Simulation summary

Ti6CSe2 (space group C2/m, #12) by DFT (r2SCAN) → shortest distance from Ti to its first shell of neighbours 2.136 Å, longest distance from Ti to its first shell of neighbours 2.655 Å
Ti3Co7 (space group C2/m) by DFT (r2SCAN) → shortest distance from Ti to its first shell of neighbours 2.387 Å, longest distance from Ti to its first shell of neighbours 2.834 Å
CoTi2S4 (space group C2/m, #12) by DFT (r2SCAN) → shortest distance from Ti to its first shell of neighbours 2.403 Å, longest distance from Ti to its first shell of neighbours 2.480 Å
Ti2Si2O7 (space group C2/m) by DFT (PBEsol) → shortest distance from Ti to its first shell of neighbours 2.016 Å, longest distance from Ti to its first shell of neighbours 2.098 Å
TiRh2Al5 (space group Cm) by DFT (r2SCAN) → shortest distance from Ti to its first shell of neighbours 2.680 Å, longest distance from Ti to its first shell of neighbours 3.369 Å
ordered Hf0.5Ti0.5Br3 (space group P-31m, #162) by r²SCAN+D3(BJ) (remark: doubtful: the cell's symmetry or starting geometry may have kept it from a lower structure) → shortest distance from Ti to its first shell of neighbours 2.603 Å, longest distance from Ti to its first shell of neighbours 2.603 Å
ZrTi6C2N5 (space group Cm, #8) by DFT (r2SCAN) → shortest distance from Ti to its first shell of neighbours 2.066 Å, longest distance from Ti to its first shell of neighbours 2.262 Å
Ti3Se4 (space group C2/m, #12) by DFT (PBEsol) → shortest distance from Ti to its first shell of neighbours 2.515 Å, longest distance from Ti to its first shell of neighbours 2.716 Å
TiSnTaS6 (space group P3m1, #156), uniaxial strain ∥ [11-20]: +1%, transverse dimensions constant by r²SCAN+D3(BJ) (remark: doubtful: the cell may not be fully relaxed) → shortest distance from Ti to its first shell of neighbours 2.431 Å, longest distance from Ti to its first shell of neighbours 2.447 Å
ordered Zr0.5Ti0.5WC2 (space group C2/m, #12) by DFT (r2SCAN) → shortest distance from Ti to its first shell of neighbours 2.186 Å, longest distance from Ti to its first shell of neighbours 2.248 Å
ZrTi2V6 (space group C2/m, #12) by DFT (PBEsol) → shortest distance from Ti to its first shell of neighbours 2.553 Å, longest distance from Ti to its first shell of neighbours 3.041 Å
TiVRh (space group P2/c, #13) by DFT (r2SCAN) → shortest distance from Ti to its first shell of neighbours 2.540 Å, longest distance from Ti to its first shell of neighbours 3.274 Å